Q: What does HSE give for Li2AgGeF8 (Cmmm)?
A: The computed bandgap energy is 3.06 eV.

Task: estimate the r²SCAN result for B6O (R-3m).
Answer: C11 617 GPa, C12 127 GPa, C13 48.1 GPa, C33 482 GPa, C44 188 GPa and C14 24.4 GPa

Q: What does r²SCAN+U+rVV10 give for GaCrF3 (P-1)?
A: The magnitude of e²qQ/h at the Cr site is 7.75 MHz and the position of the highest-frequency peak in the chromium NQR spectrum is 3.95 MHz.

Q: What does r²SCAN+rVV10 give for Ba2SiAs2 (P21/c)?
A: The mean net atomic charge of Ba from Bader analysis is 1.31 e, the mean net atomic charge of Si from Bader analysis is 0.38 e and the mean net atomic charge of As from Bader analysis is -1.50 e.